Calculated properties

r2SCAN+rVV10 run on Al2SbAs in P-4m2, interstitial B, an ordered alloy finished: shortest B–Al separation, defect charge +1 = 2.00 Å, shortest B–As separation, defect charge 0 = 1.92 Å, shortest B–As separation, defect charge -1 = 1.97 Å